Simulation summary

We ran rev-vdW-DF2 on an ordered monolayer of the phosphonic acid C7H9O3P (R-PO(OH)2 → RPO3H* + ½ H2, R = benzyl) on bare Ni(111) surface (surface density 4.81 molecules per nm², 2 in each cell) (remark: not checked against measurements; uncertain by about 0.2 μB) and found that its ΔM_spin of the FM slab upon adsorption is 0.2 μB per molecule. When interstitial He at the coherent twin boundary on (111) in BP [F-43m] (a rotation twin, charge 0) is calculated with r2SCAN (VASP) (remark: not checked against measurements), the defect–fault interaction energy at the energetically preferred fault site, negative if attractive is -0.578 eV. We ran r2SCAN molecular dynamics on the recoil ejection of OH from the surface of amorphous HfO2 with 6.7 OH per nm² (kick along the outward normal to the group OH as a whole, which has 2 O-Hf bonds to the surface and whose O lies 1.41 Å below the highest atom, 1.19 nm² cell at 0 K, one trajectory after a recoil of 8.147 eV) (remark: a learned potential made the glass) and found that its maximum restoring force on OH is 3.66 eV/Å, its Δz(OH) at peak force is 0.71 Å, its polar emission angle of OH on clearing the surface is 11 °, its lateral KE of the ejected OH as it comes clear is 0.04 eV, its rovibrational kinetic energy of OH as it clears the surface is 0.06 eV and its slab KE as the OH fragment clears the surface is 0.63 eV. When the wet-etch step in which aqueous OH⁻ breaks the Si-Ge bond of the SiGe cluster model Si(OH)2F-GeH3 (explicit solvation by 3 further H2O, 1 mol dm⁻³ etchant, by an associative mechanism) is calculated with ωB97M-V/C-PCM//B3LYP-D4 (remark: this method missed its lab check), the free energy of the pre-reaction complex with respect to the isolated reactants at 25 °C is -28.6 kJ mol⁻¹, the relative Gibbs energy of TS1 (Si-O formation, 25 °C, separated reactants taken as zero) is 14.5 kJ mol⁻¹, the ΔG of the first intermediate (adduct) vs. separated reactants at 25 °C is -29.9 kJ mol⁻¹, the ΔG‡(TS2) with respect to the separated reactants for Si–Ge bond scission at 25 °C is -27.6 kJ mol⁻¹, the free energy of intermediate 2, with the bond cleaved and a new group on the centre, relative to the isolated reactants at 25 °C is -59.4 kJ mol⁻¹ and the ΔG(TS3, H transfer) vs. separated reactants at 25 °C is -42.9 kJ mol⁻¹. When vacancy-mediated Bi diffusion in niobium disilicide [P6222] (substituting for Si, as a complex with a vacant Si site) is calculated with r2SCAN, the net atomic charge of Bi from Bader analysis, lowest-energy state is -0.24 e, the Bi magnetic moment in the lowest-energy configuration is 0 μ_B, the defect-induced volume change upon relaxation, lowest-energy state is 10.6 Å³, the shortest Bi-Nb distance in the lowest-energy state is 2.67 Å and the shortest Bi-Si distance in the lowest-energy state is 2.76 Å. When the gas-phase protolysis Ti(CH3)2Cp2 + HCOOH → Ti(HCOO)(CH3)2Cp + CpH is calculated with PBE0-D3(BJ)//ωB97X-D3(BJ) (remark: the same calculation in ωB97M-V missed its lab check on transition metals' reaction enthalpies), the ΔH of reaction at 298 K is 1.3 kJ mol⁻¹. When the (C_Si + C_Si) complex in β-trisilicon tetranitride (lowest-energy configuration for each charge state) is calculated with r2SCAN (remark: the pair may not be bound; not checked against measurements), the (0/+) charge transition level above the VBM is 0.66 eV, the ∂(ε(+1/0) − E_VBM)/∂P is 33 meV/GPa and the pressure derivative of the (+1/0) level depth below the conduction-band minimum is -18 meV/GPa. We ran LAK on r2SCAN geometries on a Zn atom (bonded to 4 O at 1.91 to 2.06 Å) in amorphous In-Zn oxide (In:Zn = 1:3) (defect-free, quenched sample 5) (remark: such values missed their lab check; a learned potential made the glass) and found that its nuclear quadrupole coupling constant C_Q of ⁶⁷Zn is 29.4 MHz. We ran LAK on r2SCAN geometries on an O atom (bonded to 4 Zn; 3.42 Å from the defect) at interstitial H (charge +1; as a hydroxyl; nearest metals Zn at 2.3 Å, Zn at 2.4 Å, Zn at 2.4 Å, Ga at 2.6 Å and Zn at 3.1 Å) in amorphous gallium-zinc oxide (1:5 Ga:Zn) (remark: such values missed their lab check; a learned potential made the glass; includes a lasting rearrangement of the glass) and found that its nuclear quadrupole coupling constant C_Q of ¹⁷O is -1.74 MHz. When a near-interface Ga dangling bond (3 × N back bonds) with SH added, Si3N4 on polar GaN faces (0.6 Å from the Si3N4/Ga-face GaN(0001) interface (interface 1), on the GaN side) is calculated with HISS (remark: one site in one model; a metastable level in HSE06; a lower structure may be missing; the passivant also bonds to other atoms; a nearby site is lower; a lower state of another sort isn't counted; its depth differs with its charge; the same calculation in HSE06 missed its lab check), the energy of the +2/+1 transition level relative to the valence-band edge of GaN is 1.51 eV. We ran LAK on r2SCAN geometries on an O vacancy with one H 3.6 Å away (charge 0; as H on metal; the missing O was bonded to 3 In and 1 Ga; the metals nearest to the vacant site are Zn at 1.7 Å, Ga at 1.8 Å, In at 2.5 Å, Zn at 2.9 Å and Zn at 3.5 Å) in amorphous In-Ga-Zn oxide (In:Ga:Zn = 3:1:2) (remark: not checked against measurements; a learned potential made the glass; this form is never the stable one in HSE06) and found that its overall ESR hyperfine broadening from In, Ga and H nuclei (standard deviation σ) is 65.9 mT, its root-mean-square width of the entire electron spin resonance spectrum arising from indium, gallium and hydrogen hyperfine interactions (neglecting the nucleus that broadens it most) is 16.6 mT and its spin delocalization (participation ratio, fraction of the ~170-atom cell) is 0.048. We ran r2SCAN ΔSCF on an O atom (neighbours Ga at 1.81 Å (which has 4 O), Zn at 1.87 Å (3 O), In at 2.08 Å (5 O); 2.71 Å from the defect) at an O vacancy (charge 0; the missing O was bonded to 1 In, 1 Ga and 1 Zn; nearest metals Ga at 1.7 Å, In at 1.8 Å, Zn at 1.9 Å, Ga at 3.7 Å and In at 4.0 Å) in amorphous phase of In-Ga-Zn-O with 1:2:1 cation stoichiometry (remark: not checked against measurements; a learned potential made the glass) and found that its O 1s chemical shift in binding energy, referenced to the average of all O sites in the defect-free film is -0.31 eV. We ran RPBE ΔSCF on r2SCAN+rVV10 geometries on an O atom (bonded to C and Ru; O-C 1.25 Å, O-Ru 2.11 Å) of intact adsorbed Ru(acac)3 on clean Ru(0001) surface (coverage = 0.63/nm2) (remark: its lab check passed, but had no case like this; partly dissociated, with a bond stretched by over 18%) and found that its E_B(O 1s) (E_F = 0, calibrated to one experimental line) is 530.89 eV. When vacancy-mediated Be diffusion in niobium subnitride [P-31m] (at a Nb lattice site with a paired Nb vacancy, rich limits bounded by the pure elements or by spontaneously forming vacancies, no competing compounds included) is calculated with PBEsol on r2SCAN geometries (remark: the same calculation in r2SCAN missed its lab check; diffusion in real samples may be far faster), the activation energy for diffusion including vacancy formation in the niobium-rich limit is 5.50 eV and the activation energy for diffusion including vacancy formation in the nitrogen-rich limit is 3.90 eV. When a C atom (in CH2O2; bonded to H and 2 O, and to Si of the surface) of reacted HCOOH (inserted into a surface Si-Si bond) on Si(100)-(2×1), with one NH2 and one H on each dimer, and every NH2 on the same side of the row (coverage 0.85 per nm²) is calculated with HSE06 ΔSCF on r2SCAN+rVV10 geometries (remark: other products may be lower), the C 1s core ionization energy (relative to the vacuum level of the surface with no adsorbate, calibrated using one experimental peak) is 291.41 eV. When the gas-phase dissociative ionization e⁻ + Zr(NMe2)3(SMe) → Zr(NMe2)2(SMe) + NMe2⁺ (rearranged) + 2 e⁻ is calculated with B2GP-PLYP-D3(BJ)//ωB97X-D3(BJ) (remark: not checked against measurements), the 0 K thermochemical limit for the reaction is 9.71 eV. When V_Ga near the interface of pseudomorphic Al0.5Ga0.5N on GaN(0001) (depth 1.6 Å in GaN, interface 2 = N-polar (000-1) GaN meeting Al0.5Ga0.5N, 4 N nearest neighbours) is calculated with HISS (remark: one site in one model; shallow levels aren't counted; the defect moves or rebonds away from this site; a broken-symmetry spin state), the q(E_F = E_VBM), GaN is 4 e and the lowest-energy charge state with the Fermi level at the GaN CBM is -3 e. We ran PBEsol on rescaled r2SCAN geometries on an added fluorine atom in amorphous Ta75Si25 (one model cell, bottleneck saddle of the easiest infinite path, saddle neighbours Ta 2.14/2.17/2.29/2.31 Å, ZPE not included) (remark: not checked against measurements; for H in metallic glasses such barriers are mostly above the measured ones; a learned potential made the glass) and found that its activation energy for permeation per atom relative to F2 gas is -0.93 eV. We ran PBEsol ΔSCF on r2SCAN+rVV10 geometries on a C atom (bonded to 3 H and C; one of 4 alike) of intact adsorbed Si(OEt)4 on distorted form of the adsorbate-free c-TaN(100) surface (coverage = 0.65/nm2) (remark: not checked against measurements; the thin slab distorts; the surface is metastable, as it has a lower form; the slab is probably too thin, so it may be 0.4 eV off; the hole is probably overscreened in this small cell) and found that its core-level C 1s binding-energy shift (relative to C bonded to 3 H and C in gaseous Si(OEt)4, after adding the adsorbate-free surface's work function) is -1.14 eV. When polar orthorhombic (Pca21) Hf0.5Zr0.5O2 with Ca on 3.12% of the cation sites and W on 3.12% of the cation sites (0 GPa, one Hf15Zr15CaWO64 quasirandom supercell, spatially uniform +P to −P switching, tetragonal pathway) is calculated with r2SCAN+rVV10, the mean anion–cation relative displacement is 0.569 Å and the mean effective charge of an anion over its switching displacement is -1.96 e. We ran r2SCAN+rVV10 on BF3 adsorbed on fluorinated β-Ga2O3(010), with 2.9 terminal F and 8.7 bridging F per nm² (coverage 0.73 per nm², intact) (remark: not checked against measurements; the surface is metastable, as it has a lower form) and found that its binding energy to the surface (negative if bound) is -1.24 eV. When V_P near the interface of pseudomorphic In0.5Ga0.5As on InP(001) (5.2 Å into the InP from interface 1, site bonded to 4 In) is calculated with HSE06 (remark: one site in one model; one charge is only metastable; this method missed its lab check; includes rebonding), the ΔQ (+1/-1) is 17.5 amu^½ Å. When an In atom (with a share of the trapped electrons; neighbours O at 2.03, 2.26 and 2.30 Å; nearest metal Ga at 2.66 Å; 1.45 Å from the defect) at an O vacancy (charge 0; the missing O was bonded to 2 In and 1 Ga; nearest metals In at 1.4 Å, Ga at 1.8 Å, In at 2.9 Å, In at 3.3 Å and Zn at 3.5 Å) in amorphous phase of In-Ga-Zn-O with 3:1:1 cation stoichiometry is calculated with r2SCAN (remark: a learned potential made the glass; includes a lasting rearrangement of the glass), the increase in s-electron count within the atomic sphere relative to the same atom without the defect is 0.20. We ran ωB97M-V//ωB97X-D3(BJ) on the gas-phase ligand exchange between V(N(CH3)2)4 and Si2H6 yielding VH(N(CH3)2)3 and CH3N(CH3)SiH2SiH3 (remark: not checked against measurements; the saddle lies below the separated products) and found that its enthalpy of activation at 298 K (doublet pathway, from separated reactants) is 43.4 kJ mol⁻¹.